{"formula": "ZnMgK₂P₂", "sg": "Pmmn", "xc": "hybrid DFT (HSE06)", "net moment [μB per atom]": 0.00}
{"formula": "NbAgBr₃Cl₃", "sg": "C2", "xc": "r2SCAN+rVV10", "density [g/cm³]": 3.97, "energy above competing phases [meV/atom]": 29, "cohesive energy [eV/atom]": 3.38}
{"formula": "Ti₃Mg₂B₂O₄", "sg": "R-3m", "xc": "DFT (r2SCAN)", "energy of formation [eV per atom]": -2.31}
{"formula": "AlBeB₂", "sg": "Cmcm", "xc": "r2SCAN+rVV10", "net moment [μB per atom]": 0.00}
{"formula": "Bi₆NiCl", "sg": "C2/m", "xc": "r2SCAN+rVV10", "highest plasma frequency [eV]": 3.83, "ratio of the highest to the middle plasma frequency": 3.0}
{"formula": "TaK₃Se₄", "sg": "I-43m", "xc": "hybrid DFT (HSE06)", "calculated least direct gap [eV]": 2.82}
{"formula": "TiGeO₄", "sg": "P2₁/c", "xc": "hybrid DFT (HSE06)", "calculated least direct gap [eV]": 3.22}
{"formula": "NiMgSrH₄", "sg": "P2₁3", "xc": "r2SCAN+rVV10", "density [g/cm³]": 3.62, "energy above competing phases [meV/atom]": -53, "cohesive energy [eV/atom]": 3.08}
{"formula": "Ir₂GeSi", "sg": "Pmn2₁", "xc": "DFT-PBEsol", "density [g/cm³]": 13.67, "states at Fermi level [per eV per atom]": 0.53}
{"formula": "diindium trisulfide", "sg": "P-3m1", "xc": "r2SCAN, averaged at 300 K", "mean hole mass [mₑ]": 2.55}
{"formula": "Rh₄CaSr", "sg": "F-43m", "xc": "DFT (r2SCAN)", "logarithmic mean energy of the phonons that couple in r2SCAN [meV]": 9.4, "London penetration depth without defects in r2SCAN [nm]": 76, "coherence length without defects in r2SCAN [nm]": 6, "spread of the superconducting gap over the Fermi surface in r2SCAN [%]": 19, "product of λ and the phonons' mean square energy in r2SCAN [meV²]": 244}
{"formula": "Nb₂LiNaO₆", "sg": "R3", "xc": "hybrid DFT (HSE06)", "calculated least direct gap [eV]": 4.78}
{"formula": "lanthanum oxyselenide", "sg": "P-3m1", "case": "temperature: 300", "xc": "Boltzmann equation in PET-MAD, on a structure that the potential relaxed and DFT didn't", "mean lattice thermal conductivity at 300 K by the Boltzmann equation in a learned potential [W/(m K)]": 8.24, "lattice thermal conductivity in its best direction at 300 K by the Boltzmann equation in a learned potential [W/(m K)]": 8.72, "lattice thermal conductivity in its worst direction at 300 K by the Boltzmann equation in a learned potential [W/(m K)]": 7.30, "ratio of the best direction's lattice thermal conductivity to the worst's at 300 K by the Boltzmann equation in a learned potential": 1.19, "mean lattice thermal conductivity with one isotope of each element at 300 K by the Boltzmann equation in a learned potential [W/(m K)]": 8.38, "mean width of the phonons, as a share of their frequency, at 300 K by the Boltzmann equation in a learned potential [%]": 1.8}
{"formula": "HgIn2S4", "sg": "Fd-3m", "xc": "DFT (r2SCAN)", "electronic permittivity": 7.71, "lowest optical vibration at Γ [cm⁻¹]": 46, "highest vibration at Γ, with the longitudinal shift [cm⁻¹]": 351, "mean frequency of the polar vibrations [cm⁻¹]": 81}
{"formula": "CuAgI₂", "sg": "I-42d", "xc": "r2SCAN+rVV10", "calculated band gap [eV]": 1.45}
{"formula": "Bi₂Th", "sg": "P4/nmm", "xc": "DFT (r2SCAN)", "density [g/cm³]": 11.15, "energy above competing phases [meV/atom]": -42, "cohesive energy [eV/atom]": 4.16, "states at Fermi level [per eV per atom]": 0.39}